DFT results

At the r²SCAN+rVV10 level, the band of the skeletal bend at Si bonded to C, two Cl and two O (one mode per cell) at the reacting site after the step O-H* + Si(nPr)Cl3 → O-Si(nPr)Cl2* + HCl on hydroxylated monoclinic HfO2(-111), with 2.3 terminal OH and 2.3 bridging OH per nm² (1.3 nm² cell) (remark: such values missed their lab check in r2SCAN+rVV10; the product may have lower forms) shows a wave number (harmonic) of 415 cm^-1 and a vibrational wavenumber in the harmonic approximation with hydrogen exchanged for deuterium of 397 cm^-1.

At the PBEsol ΔSCF on HSE06 geometries level, an O atom (bonded to 4 Al at 1.85 to 2.27 Å; 2.4 Å from the defect's centre; 2.2 Å into the amorphous Al2O3 from the interface at the C face (000-1) of 4H-SiC) at an O vacancy (charge +2; 2.1 Å into the amorphous Al2O3 from the interface at the C face (000-1) of 4H-SiC) in a stack of Al2O3 on 4H-SiC(0001) (remark: atoms' shifts narrowly missed their lab check; one small model of the interface; includes a wider rearrangement of the stack) shows an oxygen 1s binding energy minus its average over the interior of the amorphous Al2O3 lacking the defect of 0.95 eV, an initial-state O 1s CLS vs. the mean line of the defect-free a-Al2O3 interior of 1.53 eV and a final-state term in ΔEB(O 1s), taking the interior mean of the defect-free amorphous Al2O3 as zero of -0.58 eV.